First-principles data

compound  symmetry  system  functional  remark  static dielectric constant κ  observed
half-Heusler TiNiPb  F$\bar{4}$3m  -  DFT (PBEsol)  doubtful  32.5  -
Sr$_{2}$Ta$_{2}$O$_{7}$ (strontium pyrotantalate)  C2/m  -  DFT (PBEsol)  -  9.4  -
CsSrH3  Pm-3m  -1% uniaxial strain along [001]  DFT (PBEsol)  -  18.6  -
PbFCl-type lanthanum fluoride sulfide  -  +1% biaxial strain parallel to (001), zero out-of-plane strain  DFT (PBEsol)  -  18.5  -
half-Heusler NbIrGe  -  -  DFT (PBEsol)  doubtful  30.3  -
BeTiIrAl  F$\bar{4}$3m  -  N12  doubtful  39.6  -
SrPbSSe  R3m  -  DFT (PBEsol)  -  26.1  -
Rb$_{2}$PtF$_{6}$ (rubidium hexafluoroplatinate(IV))  P$\bar{3}$m1  -  DFT (PBEsol)  -  6.3  -
HgTa$_{2}$O$_{6}$  P4$_{2}$/mnm  -  DFT (PBEsol)  -  39.1  -
ordered ZnS$_{0.5}$Se$_{0.5}$  R3m  -  DFT (PBEsol)  -  9.7  -
ZnY$_{2}$GeN$_{4}$  I$\bar{4}$2m  -  DFT (PBEsol)  -  14.4  -
TiSi$_{3}$O$_{8}$  Cmmm  -  DFT (PBEsol)  -  22.7  -
cubic BaZrO3  Pm-3m  -3% biaxial strain in the (110) plane, other dimensions held  r2SCAN meta-GGA  -  44.2  unstrained BaZrO3 (perovskite, Pm-3m): static permittivity 43 (298 K)
AgAu$_{3}$Al$_{4}$O$_{8}$  R$\bar{3}$m  -  r2SCAN+D4  doubtful  11.2  -
Mg$_{5}$BeSSe$_{5}$  R3  -  DFT (PBEsol)  -  7.6  -
NaCaP  F$\bar{4}$3m  -  N12  -  10.7  -
gamma-magnesium orthosilicate  -  -  DFT (PBEsol)  -  7.8  Mg2SiO4 (forsterite, orthorhombic, Pnma): static permittivity 6.2
CsGeO6Br  P312  -  DFT (PBEsol)  -  8.6  -
BaMg$_{2}$Si$_{2}$O$_{7}$  C2/c  -  DFT (PBEsol)  -  10.0  -
C$_{4}$H$_{12}$I$_{4}$N$_{2}$  P$\bar{1}$  -  DFT (PBEsol)  -  9.8  -
ZnCN2  I-42d  -  DFT (PBEsol)  -  6.8  -
ordered Sn$_{0.25}$Ge$_{0.5}$Si$_{0.25}$O$_{2}$  Cmmm  -  DFT (PBEsol)  -  14.7  -
RbAgC$_{2}$  P4$_{2}$/mmc  -  DFT (PBEsol)  -  6.6  -
HfZr2TiO8  C222  +1.5% biaxial strain in the (010) plane  DFT (PBEsol)  -  28.1  -